1. bare Au(111), reaction Ti(NMe2)4 → Ti(NMe2)3* + NMe2* (dissociative adsorption), 1.16 nm² cell: rev-vdW-DF2//r²SCAN+rVV10 (remark: not checked against measurements) adsorption energy before reaction (negative if bound) -1.04 eV, reaction energy (from the separated reactants to the product) -0.45 eV, reaction energy (from the separated reactants to the product, at the best site found) -0.59 eV
2. bare monoclinic HfO2(-111), ligand transfer O* + Hacnac → O-H* + acnac* (acnac = 4-iminopent-2-en-2-olate), which hands acnac to a top Hf atom (originally bonded to 6 O), 1.31 nm² cell: rev-vdW-DF2//r²SCAN+rVV10 (remark: not checked against measurements) adsorption energy before reaction (negative if bound) -1.87 eV, reaction energy (from the separated reactants to the product) -1.84 eV, reaction energy (from the separated reactants to the product, in the surface's lowest form found) -2.13 eV
3. H-terminated Ge(111) (one H per surface Ge atom), etch step (*Ge)SiH2(OH) + HCl(g) → *GeH + SiH2Cl(OH)(g) (HCl breaking the last Si-Ge back bond), 1.25 nm² cell: rev-vdW-DF2//r²SCAN+rVV10 (remark: not checked against measurements) adsorption energy before reaction (negative if bound) -0.30 eV, reaction energy (from the separated reactants to the separated products) -0.56 eV, reaction energy (from the separated reactants to the adsorbed products, before desorption) -0.78 eV, desorption energy of the gaseous product 0.22 eV
4. β-Si₃N₄(0001) with 6.0 × 10¹⁴ F/cm² and 6.0 × 10¹⁴ NH/cm², etch step (*N)2SiF2 + COF2(g) → (*N)SiF3 + *N(COF) (COF2 breaking the Si-N back bond; once the site has reacted with 1 HF; the site also has a dative bond to *NH2), 1.50 nm² cell: RPBE//r²SCAN+rVV10 (remark: not checked against measurements) adsorption energy before reaction (negative if bound) 0.15 eV, reaction energy (from the separated reactants to the product) 1.38 eV
5. anatase TiO₂(001) with 4.7 terminal OH groups per nm², hydroxylated, etch step *Ti + *OH + HF(g) → *Ti-F + H2O(g) (HF turning OH into H2O), 1.28 nm² cell: HSE06-D3(BJ)//r²SCAN+rVV10 (remark: not checked against measurements) adsorption energy before reaction (negative if bound) -0.71 eV, reaction energy (from the separated reactants to the separated products, at the best site found) -0.42 eV, reaction energy (from the separated reactants to the adsorbed products, before desorption) -0.21 eV
6. (111)B-oriented InAs with a clean 2×2 surface, reaction H2(g) → H* + H* (dissociative adsorption) at two atoms of one trimer (bare As and bare As), 1.92 nm² cell: RPBE//r²SCAN+rVV10 (remark: not checked against measurements) adsorption energy before reaction (negative if bound) 0.01 eV, reaction energy (from the separated reactants to the product) 0.42 eV
7. alpha-cristobalite SiO₂ (101) surface bearing 4.9 F per square nanometre, ligand transfer F* + Ga(NMe2)3 → NMe2* + GaF(NMe2)2, which hands NMe2 to a top Si atom (originally bonded to 3 O and 1 F), 1.63 nm² cell: rev-vdW-DF2//r²SCAN+rVV10 (remark: not checked against measurements) adsorption energy before reaction (negative if bound) -0.49 eV, reaction energy (from the separated reactants to the separated products) -0.08 eV, reaction energy (from the separated reactants to the adsorbed products, before desorption) -0.62 eV, desorption energy of the gaseous product 0.54 eV
8. hydroxylated rutile SnO2(110), with 4.7 terminal OH and 4.7 bridging OH per nm², reaction O-In(acac)2* + H2O → O-In(OH)(acac)* + Hacac (co-reactant's ligand exchange; following O-H* + In(acac)3 → O-In(acac)2* + Hacac; the grafted In is bonded to one O and one OH of the surface), 1.29 nm² cell: r²SCAN+rVV10 (remark: not checked against measurements; sensitive to the slab's thickness) adsorption energy before reaction (negative if bound) -0.79 eV, reaction energy (from the separated reactants to the separated products, at the best site found) 0.57 eV
9. otherwise bare InN(112̄0), reaction H2(g) + CH3* → H* + CH4(g) (exchange with a surface group; the molecule's H atom bonds to the surface group's C atom, and the rest of the molecule stays on the surface) at a surface In atom, a neighbouring N bears H, 1.40 nm² cell: r²SCAN+rVV10 (remark: not checked against measurements) adsorption energy before reaction (negative if bound) -0.14 eV, reaction energy (from the separated reactants to the separated products) 0.07 eV, reaction energy (from the separated reactants to the adsorbed products, before desorption) -0.29 eV, desorption energy of the gaseous product 0.36 eV
10. fluorinated wurtzite ZnO(0001), with 5.6 bridging F per nm², etch step *ZnF + HF(g) → *ZnF-F + H (on 1 O), where F is shared with Zn and Zn (HF splitting its H-F bond), at a site with one Zn that starts bonded to O at 1.93, O at 1.93, O at 1.94 and F at 2.07 Å, 1.08 nm² cell: HSE06-D3(BJ)//r²SCAN+rVV10 (remark: not checked against measurements; the polar slab has an unscreened field) adsorption energy before reaction (negative if bound) -0.94 eV, reaction energy (from the separated reactants to the product) -0.12 eV
11. bare GaN(101̄0) surface, reaction NH3 → NH2* + H* (dissociative adsorption), 0.99 nm² cell: rev-vdW-DF2//r²SCAN+rVV10 (remark: not checked against measurements) adsorption energy before reaction (negative if bound) -1.49 eV, reaction energy (from the separated reactants to the product) -1.51 eV, reaction energy (from the separated reactants to the product, at the best site found) -1.97 eV
12. bare W(110), reaction AlCl3 → AlCl2* + Cl* (dissociative adsorption), 1.13 nm² cell: RPBE//r²SCAN+rVV10 (remark: not checked against measurements) adsorption energy before reaction (negative if bound) -1.38 eV, reaction energy (from the separated reactants to the product) -1.48 eV, reaction energy (from the separated reactants to the product, at the best site found) -1.59 eV
13. 4H-SiC(0001̄) with a monolayer of H (one on each outermost C atom), etch step H(g) → H (on the site's own C), with the surface's Si-C (the named bond) parted, which frees CH4 (the first reaction of H• near the C-Si back bond of (*Si)CH3; once the site has reacted with 2 H2), 0.98 nm² cell: RPBE//r²SCAN+rVV10 (remark: not checked against measurements; on the hexagonally stacked one of this polytype's two terraces) adsorption energy before reaction (negative if bound) 0.07 eV, reaction energy (from the separated reactants to the product) -3.01 eV
14. bare (110) surface of GaAs, etch step *GaF2 + HF(g) → *GaF2-F + H (on 1 As), where F is shared with Ga (HF splitting its H-F bond; once the site has reacted with 2 HF), 1.35 nm² cell: rev-vdW-DF2//r²SCAN+rVV10 (remark: not checked against measurements) adsorption energy before reaction (negative if bound) -0.61 eV, reaction energy (from the separated reactants to the product) -0.64 eV
15. otherwise H-covered Si(001)-2×1 with rebonded SB steps, reaction SiCl4(g) → SiCl3* + Cl* (dissociative adsorption) at two neighbouring rebonded atoms at a step's foot (bare Si and bare Si), 4.73 nm² cell: HSE06-D3(BJ)//r²SCAN+rVV10 (remark: not checked against measurements) adsorption energy before reaction (negative if bound) -0.55 eV, reaction energy (from the separated reactants to the product) -2.97 eV
16. (100) LiF surface, ligand transfer F* + AlF(CH3)2 → CH3* + AlF2(CH3), which hands CH3 to a top Li atom (originally bonded to 5 F), 1.18 nm² cell: ωB97M-V//r²SCAN+rVV10 (remark: not checked against measurements) adsorption energy before reaction (negative if bound) -1.50 eV, reaction energy (from the separated reactants to the separated products) 1.59 eV
17. SnF4(001), ligand transfer F* + HCl → Cl* + HF, which hands Cl to a top Sn atom (originally bonded to 6 F), 1.65 nm² cell: HSE06-D3(BJ)//r²SCAN+rVV10 (remark: not checked against measurements) adsorption energy before reaction (negative if bound) -0.21 eV, reaction energy (from the separated reactants to the separated products) -0.43 eV
18. H-covered GaP(001)-2×2, reaction Si2H6(g) + H* → SiH3* + SiH4(g) (exchange with a surface group; the molecule's Si atom bonds to the surface group's H atom, and the rest of the molecule stays on the surface) at a surface P atom, one H on each dimer, 1.18 nm² cell: rev-vdW-DF2//r²SCAN+rVV10 (remark: not checked against measurements) adsorption energy before reaction (negative if bound) -0.46 eV, reaction energy (from the separated reactants to the separated products) 0.19 eV, reaction energy (from the separated reactants to the adsorbed products, before desorption) -0.02 eV, desorption energy of the gaseous product 0.20 eV
19. Si₀.₅Ge₀.₅(100) surface with OH on the Si atom and H on the Ge atom of every dimer, on alternating sides of the dimer row, etch step (*Ge)(*GeH)(*Si)Si(OH) + HCl(g) → (*Ge)(*Si)SiCl(OH) + *GeH2 (HCl breaking the Si-Ge dimer bond), at the Si that starts bonded to O at 1.66, Si at 2.36, Ge at 2.40 and Ge at 2.46 Å, whose 2.46 Å bond breaks, 1.22 nm² cell: rev-vdW-DF2//r²SCAN+rVV10 (remark: not checked against measurements; one random arrangement of the alloy) adsorption energy before reaction (negative if bound) -0.47 eV, reaction energy (from the separated reactants to the product) -1.01 eV
20. β-phase ZrF₄(100) with a single added ZrF₄ unit, ligand transfer F* + BCl3 → Cl* + BFCl2, which hands Cl to the added Zr atom (originally bonded to 6 F), 1.54 nm² cell: ωB97M-V//r²SCAN+rVV10 (remark: not checked against measurements) adsorption energy before reaction (negative if bound) -0.65 eV, reaction energy (from the separated reactants to the separated products) -0.33 eV, reaction energy (from the separated reactants to the adsorbed products, before desorption) -0.62 eV, desorption energy of the gaseous product 0.29 eV
21. GaF₃(011̄2) with an extra GaF₃ formula unit, ligand transfer F* + AlCl(CH3)2 → CH3* + AlFCl(CH3), which hands CH3 to the added Ga atom (originally bonded to 6 F), 2.01 nm² cell: r²SCAN+rVV10 (remark: not checked against measurements) adsorption energy before reaction (negative if bound) -2.34 eV, reaction energy (from the separated reactants to the separated products) -1.46 eV, reaction energy (from the separated reactants to the adsorbed products, before desorption) -1.69 eV, desorption energy of the gaseous product 0.24 eV
22. InF3(01-12), ligand transfer F* + NbCl5 → Cl* + NbFCl4, which hands Cl to a top In atom (originally bonded to 6 F), 1.17 nm² cell: r²SCAN+rVV10 (remark: not checked against measurements) adsorption energy before reaction (negative if bound) -1.63 eV, reaction energy (from the separated reactants to the separated products) -0.56 eV
23. hydroxylated hexagonal La2O3(0001), with 10.0 OH per nm², reaction O-Zr(C5H5)(NMe2)2* + H2O → O-Zr(C5H5)(NMe2)(OH)* + HNMe2 (co-reactant's ligand exchange; following O-H* + ZrCp(NMe2)3 → O-Zr(C5H5)(NMe2)2* + HNMe2; the grafted Zr is bonded to one O and one OH of the surface), 1.20 nm² cell: RPBE//r²SCAN+rVV10 (remark: not checked against measurements) adsorption energy before reaction (negative if bound) -0.25 eV, reaction energy (from the separated reactants to the separated products) -1.18 eV, reaction energy (from the separated reactants to the adsorbed products, before desorption) -0.47 eV, desorption energy of the gaseous product -0.71 eV
24. clean AlN(10-10), reaction Ga(C2H5)3(g) → Ga(C2H5)2* + C2H5* (dissociative adsorption; Ga(C2H5)2 goes to the N atom and C2H5 to the Al atom) at two top atoms that face each other across a trough (bare Al and bare N), 1.23 nm² cell: rev-vdW-DF2//r²SCAN+rVV10 (remark: not checked against measurements) adsorption energy before reaction (negative if bound) -2.22 eV, reaction energy (from the separated reactants to the product) -2.11 eV
25. (011̄2) face of α-AlF₃ after addition of one AlF₃ formula unit, ligand transfer F* + Al(NMe2)3 → NMe2* + AlF(NMe2)2, which hands NMe2 to the added Al atom (originally bonded to 5 F), 1.92 nm² cell: rev-vdW-DF2//r²SCAN+rVV10 (remark: not checked against measurements) adsorption energy before reaction (negative if bound) -2.47 eV, reaction energy (from the separated reactants to the separated products, in the surface's lowest form found) -0.79 eV
26. m-WO₃(001) (clean), reaction NH3 → NH2* + H* (dissociative adsorption), 1.08 nm² cell: HSE06-D3(BJ)//r²SCAN+rVV10 (remark: not checked against measurements) adsorption energy before reaction (negative if bound) -1.39 eV, reaction energy (from the separated reactants to the product) 0.73 eV, reaction energy (from the separated reactants to the product, at the best site found) 0.33 eV
27. unpassivated Al(111) surface, reaction Pt(MeCp)Me3 → Pt(MeCp)Me2* + Me* (dissociative adsorption), 1.10 nm² cell: rev-vdW-DF2//r²SCAN+rVV10 (remark: not checked against measurements) adsorption energy before reaction (negative if bound) -1.07 eV, reaction energy (from the separated reactants to the product, at the best site found) -1.49 eV
28. unpassivated Pt(111) surface, reaction AlCl3 → AlCl2* + Cl* (dissociative adsorption), 1.07 nm² cell: RPBE//r²SCAN+rVV10 (remark: not checked against measurements; its electronic state is in doubt) adsorption energy before reaction (negative if bound) -0.53 eV, reaction energy (from the separated reactants to the product) -0.18 eV, reaction energy (from the separated reactants to the product, at the best site found) -0.28 eV
29. hydrogen-covered germanium (001) 2×1 surface, reaction SiH2Cl2(g) + H* → SiHCl2* + H2(g) (exchange with a surface group; the two bonds swap partners) at a surface Sn atom next to Ge, 2.56 nm² cell: ωB97M-V//r²SCAN+rVV10 with a CCSD(T) cluster correction (remark: not checked against measurements) adsorption energy before reaction (negative if bound) -0.33 eV, reaction energy (from the separated reactants to the separated products) -0.43 eV, reaction energy (from the separated reactants to the adsorbed products, before desorption) -0.51 eV, desorption energy of the gaseous product 0.08 eV
30. fluorinated β-Ga₂O₃(010), θ(F) = 11.6 nm⁻², ligand transfer F* + SiCl2(CH3)2 → Cl* + SiFCl(CH3)2, which hands Cl to a top Ga atom (originally bonded to 3 F and 2 O), 1.37 nm² cell: rev-vdW-DF2//r²SCAN+rVV10 (remark: not checked against measurements; the surface is metastable, as it has a lower form) adsorption energy before reaction (negative if bound) -0.74 eV, reaction energy (from the separated reactants to the adsorbed products, before desorption) -0.98 eV
31. hydroxyl-covered α-Al₂O₃(0001) surface bearing 15.3 bridging OH groups nm⁻², reaction O-AlMe(OiPr)* + H2O2 → O-Al(OMe)(OiPr)* + H2O (oxidant's insertion; following O-H* + AlMe2(OiPr) → O-AlMe(OiPr)* + CH4; the grafted Al is bonded to one O and one OH of the surface), 1.37 nm² cell: HSE06-D3(BJ)//r²SCAN+rVV10 (remark: not checked against measurements) adsorption energy before reaction (negative if bound) -0.94 eV, reaction energy (from the separated reactants to the separated products) -3.95 eV, reaction energy (from the separated reactants to the adsorbed products, before desorption) -4.63 eV, desorption energy of the gaseous product 0.68 eV
32. bare InSb(110) surface, reaction Ga(C2H5)3(g) → Ga(C2H5)2* + C2H5* (dissociative adsorption; Ga(C2H5)2 goes to the Sb atom and C2H5 to the In atom) at two bonded surface atoms (bare In and bare Sb), 1.80 nm² cell: r²SCAN+rVV10 (remark: not checked against measurements) adsorption energy before reaction (negative if bound) -0.92 eV, reaction energy (from the separated reactants to the product) -1.03 eV